1. pristine Si(001)(2×1), band of the O-H stretch of OH bonded to Ge (one mode per cell) at the reacting site after the step H2O(g) → OH* + H* (at neighbouring atoms of two dimers in one row (bare Ge and bare Ge)), 2.4 nm² supercell: PBEsol (remark: not checked against measurements; the product may have lower forms; rough, from few k-points) IR intensity per cell summed over both in-plane directions 180 km/mol
2. ruthenium(0001) carrying a quarter monolayer of oxygen in hcp hollows, (2×2), band of the antisymmetric C-H stretch of CH3 bonded to N (the lower in wavenumber of 2 such; 4 modes per cell) at the reacting site after the step Ti(NMe2)4 → Ti(NMe2)3* + NMe2*, 1.0 nm² supercell: PBEsol (remark: not checked against measurements; the product may have lower forms) absolute IR intensity A per cell (E-field perpendicular to the surface) 41 km/mol
3. α-cristobalite SiO₂(101) with a single-silanol density of 4.9 nm⁻², band of the Si-O stretch of OH bonded to Si (mixed with the motion of the slab's own bonds; bend of OH bonded to Si; 5 modes per cell) at the reacting site before the step O-Ru(C5H5)* + HCOOH → O-Ru(O2CH)* + CpH (earlier: RuCp2 binds at O-H and loses Cp as CpH), 1.6 nm² supercell: PBEsol (remark: not checked against measurements) absolute IR intensity A per cell (E-field perpendicular to the surface) 220 km/mol
4. clean Ir(111), band of the skeletal bend at Si bonded to three F and Ir (the lower in wavenumber of 2 such; 2 modes per cell) at the reacting site before the step F* + SiF3* → SiF4 (earlier: SiF4 dissociates at its bond to F), 1.0 nm² supercell: PBEsol (remark: not checked against measurements) absolute IR intensity A per cell (E-field perpendicular to the surface) 0.0 km/mol
5. clean Mo(110), band of the C-C stretch of CH3 bonded to C (mixed with the rock of CH2 bonded to C and Ru; the higher in wavenumber of 2 such; one mode per cell) at the reacting site after the step Ru(dmbd)(CO)3 → Ru(dmbd)(CO)2* + CO* (dmbd = 2,3-dimethylbutadiene), 1.1 nm² supercell: rev-vdW-DF2 (remark: not checked against measurements; the product may have lower forms) absolute IR intensity A per cell (E-field perpendicular to the surface) 0.0 km/mol
6. bare (0001) surface of β-Si₃N₄, band of the antisymmetric deformation of CH3 bonded to two Si (mixed with the antisymmetric deformation of CH3 bonded to N; the higher in wavenumber of 2 such; one mode per cell) at the reacting site after the step SiMe3(NMe2) → SiMe3* + NMe2*, 1.5 nm² supercell: PBEsol (remark: not checked against measurements; the product may have lower forms) absolute IR intensity A per cell (E-field perpendicular to the surface) 1.5 km/mol
7. hydroxylated monoclinic HfO₂(-111) slab carrying 2.3 bridging and 2.3 terminal OH groups per square nanometer, band of the bend of CH bonded to two C and Ru (the 5th highest in wavenumber of 6 such; 2 modes per cell) at the reacting site after the step O-H* + RuCp2 → O-Ru(C5H5)* + CpH, 1.3 nm² supercell: r2SCAN+rVV10 (remark: not checked against measurements; the product may have lower forms) absolute IR intensity A per cell (E-field perpendicular to the surface) 2.3 km/mol
8. amorphous InGaZnO₄ surface model (OH coverage = 6.9 nm⁻²), band of the O-H stretch of OH bonded to Ga and In (one mode per cell) at the reacting site after the step O-SiH2(NEt2)* + H2O → O-SiH2(OH)* + HNEt2 (earlier: SiH2(NEt2)2 binds at O-H and loses NEt2 as HNEt2), 1.2 nm² supercell: rev-vdW-DF2 (remark: not checked against measurements; one small patch, and a learned potential made the glass; the product may have lower forms) absolute IR intensity A per cell (E-field perpendicular to the surface) 28 km/mol